Calculated properties

## Cu<sub>2</sub>In<sub>3</sub> [P-3m1]
r2SCAN results
electronic DOS in a window of about ±0.2 eV centered on the Fermi energy: 0.364 states/eV per atom

## AlY<sub>2</sub>Sc [P4/mmm]
MS-B86bl results
electronic DOS in a window of about ±0.2 eV centered on the Fermi energy: 1.147 states/eV per atom
mean Fermi velocity ⟨v<sub>F</sub>⟩: 2.393 10⁵ m/s

## Mn<sub>2</sub>N [P6<sub>3</sub>/mmc], +3.6% biaxial strain in the (0001) plane
HSE06 results
electronic DOS in a window of about ±0.2 eV centered on the Fermi energy: 0.473 states/eV per atom
strain energy: 44.38 meV atom⁻¹
avg. in-plane stress (+ = tension): 20.96 GPa

## Ta<sub>2</sub>V<sub>3</sub>Re [R-3m]
MS-PBEl results
electronic DOS in a window of about ±0.2 eV centered on the Fermi energy: 0.442 states/eV per atom

## SrLaAg<sub>2</sub>Pb<sub>2</sub> [P-3m1]
optPBE-vdW results
electronic DOS in a window of about ±0.2 eV centered on the Fermi energy: 0.500 states/eV per atom

## CuSn [P2<sub>1</sub>/m]
optPBE-vdW results
electronic DOS in a window of about ±0.2 eV centered on the Fermi energy: 0.390 states/eV per atom
mean Fermi velocity ⟨v<sub>F</sub>⟩: 9.754 10⁵ m/s

## Ca2FeO3 [Immm], on the lattice of Sr2FeO3
r²SCAN-L results
electronic DOS in a window of about ±0.2 eV centered on the Fermi energy: 0.217 states/eV per atom
degree of spin polarisation around E<sub>F</sub>: -31.77 %
maximum site-projected spin moment: 2.894 μ_B

## Ti<sub>2</sub>AlC [R-3m], -1.5% biaxial strain in the (11-20) plane, other dimensions held
PBEsol results
electronic DOS in a window of about ±0.2 eV centered on the Fermi energy: 0.367 states/eV per atom
mean Fermi velocity ⟨v<sub>F</sub>⟩: 3.904 10⁵ m/s
strain energy: 7.097 meV atom⁻¹
avg. in-plane stress (+ = tension): -5.703 GPa

## MgMo<sub>2</sub>Au<sub>3</sub> [P4/mmm]
optB88-vdW results
electronic DOS in a window of about ±0.2 eV centered on the Fermi energy: 0.644 states/eV per atom

## TiIrCuAl<sub>6</sub> [P4mm]
HSE06 results
electronic DOS in a window of about ±0.2 eV centered on the Fermi energy: 0.314 states/eV per atom

## YScSi [I4/mmm]
HSE06 results
electronic DOS in a window of about ±0.2 eV centered on the Fermi energy: 0.803 states/eV per atom

## CuAl [P4/mmm]
MS-PBEl results
electronic DOS in a window of about ±0.2 eV centered on the Fermi energy: 0.279 states/eV per atom
mean Fermi velocity ⟨v<sub>F</sub>⟩: 9.464 10⁵ m/s

## HfTiZrSn [P4mm]
r2SCAN results
electronic DOS in a window of about ±0.2 eV centered on the Fermi energy: 1.263 states/eV per atom
mean Fermi velocity ⟨v<sub>F</sub>⟩: 2.521 10⁵ m/s
Drude plasma energy ħω_p averaged over directions: 3.568 eV
ħω_p,ab: 3.931 eV
Drude ħω_p (c-axis component): 2.700 eV
orientation-averaged ρλ product: 11.95 10⁻¹⁶ Ω m²

## TiIrZn2 [F-43m]
HSE12 results
electronic DOS in a window of about ±0.2 eV centered on the Fermi energy: 0.542 states/eV per atom
mean Fermi velocity ⟨v<sub>F</sub>⟩: 4.577 10⁵ m/s

## Nb<sub>5</sub>Ru [P4/mmm]
HSE06 results
electronic DOS in a window of about ±0.2 eV centered on the Fermi energy: 0.670 states/eV per atom

## VIr2Zn [P4/mmm]
SCAN+rVV10 results
electronic DOS in a window of about ±0.2 eV centered on the Fermi energy: 0.691 states/eV per atom
mean Fermi velocity ⟨v<sub>F</sub>⟩: 5.305 10⁵ m/s

## Au<sub>2</sub>Ag<sub>5</sub> [C2/m]
HSEsol+SOC results
electronic DOS in a window of about ±0.2 eV centered on the Fermi energy: 0.213 states/eV per atom

## CaCoCu2O4 [P4/mmm, no. 123]
mTASK results
electronic DOS in a window of about ±0.2 eV centered on the Fermi energy: 0.373 states/eV per atom
degree of spin polarisation around E<sub>F</sub>: -19.91 %
maximum site-projected spin moment: 2.659 μ_B

## WO<sub>2</sub> [Fm-3m], at 10 GPa
PBEsol results
electronic DOS in a window of about ±0.2 eV centered on the Fermi energy: 1.348 states/eV per atom
mean Fermi velocity ⟨v<sub>F</sub>⟩: 2.183 10⁵ m/s
G<sub>VRH</sub>: 32.09 GPa
aggregate Young's modulus Y (VRH): 93.59 GPa
elastic modulus C<sub>11</sub>: 378.6 GPa
elastic modulus C<sub>12</sub>: 369.0 GPa

## Hf<sub>3</sub>MoC<sub>4</sub> [Pmmm]
PBEsol results
electronic DOS in a window of about ±0.2 eV centered on the Fermi energy: 0.368 states/eV per atom
G<sub>VRH</sub>: 199.8 GPa
aggregate Young's modulus Y (VRH): 482.3 GPa
Hill-averaged Poisson ratio: 0.207
polycrystalline longitudinal sound velocity: 6.672 km s⁻¹
polycrystalline shear wave velocity: 4.056 km s⁻¹

## CSi<sub>5</sub> [P3m1]
LDA results
electronic DOS in a window of about ±0.2 eV centered on the Fermi energy: 0.138 states/eV per atom

## HfRuCoAl [F-43m]
r2SCAN results
electronic DOS in a window of about ±0.2 eV centered on the Fermi energy: 0.057 states/eV per atom
G<sub>VRH</sub>: 119.9 GPa
aggregate Young's modulus Y (VRH): 301.1 GPa
elastic modulus C<sub>11</sub>: 377.1 GPa
elastic modulus C<sub>12</sub>: 119.4 GPa
elastic modulus C<sub>44</sub>: 114.3 GPa

## Sr<sub>2</sub>CuIn<sub>3</sub> [Cm], on the lattice of Sr2AuIn3
HSE06 results
electronic DOS in a window of about ±0.2 eV centered on the Fermi energy: 0.415 states/eV per atom

## Ba<sub>3</sub>MgO [Pm-3m]
r2SCAN results
electronic DOS in a window of about ±0.2 eV centered on the Fermi energy: 0.898 states/eV per atom
G<sub>VRH</sub>: 12.42 GPa
aggregate Young's modulus Y (VRH): 32.56 GPa
elastic modulus C<sub>11</sub>: 36.32 GPa
elastic modulus C<sub>12</sub>: 24.96 GPa
elastic modulus C<sub>44</sub>: 20.81 GPa

## B1 ZnTe
TM results
electronic DOS in a window of about ±0.2 eV centered on the Fermi energy: 0.486 states/eV per atom
mean Fermi velocity ⟨v<sub>F</sub>⟩: 6.359 10⁵ m/s

## TiZrV<sub>2</sub>N<sub>4</sub> [P3m1]
r2SCAN results
electronic DOS in a window of about ±0.2 eV centered on the Fermi energy: 0.547 states/eV per atom

## MgPd<sub>2</sub>As [Fm-3m]
r2SCAN results
electronic DOS in a window of about ±0.2 eV centered on the Fermi energy: 0.388 states/eV per atom
mean Fermi velocity ⟨v<sub>F</sub>⟩: 5.967 10⁵ m/s

## CaCu2InS4 [I-42m]
PBEsol results
electronic DOS in a window of about ±0.2 eV centered on the Fermi energy: 0.283 states/eV per atom
G<sub>VRH</sub>: 23.63 GPa
aggregate Young's modulus Y (VRH): 63.42 GPa
elastic modulus C<sub>11</sub>: 140.7 GPa
elastic modulus C<sub>12</sub>: 67.74 GPa
elastic modulus C<sub>13</sub>: 42.31 GPa

## YSc<sub>3</sub>C<sub>2</sub>Se<sub>2</sub> [P3m1], on the lattice of YSc3C2S2
LDA results
electronic DOS in a window of about ±0.2 eV centered on the Fermi energy: 0.105 states/eV per atom

## Si2S3 [R-3m]
r²SCAN+rVV10+SOC results
electronic DOS in a window of about ±0.2 eV centered on the Fermi energy: 0.167 states/eV per atom

## Ta2NbIn [P4/mmm]
LDA results
electronic DOS in a window of about ±0.2 eV centered on the Fermi energy: 0.573 states/eV per atom

## Ti<sub>3</sub>NbGa<sub>2</sub>N<sub>2</sub> [P3m1]
r²SCAN+SOC results
electronic DOS in a window of about ±0.2 eV centered on the Fermi energy: 0.473 states/eV per atom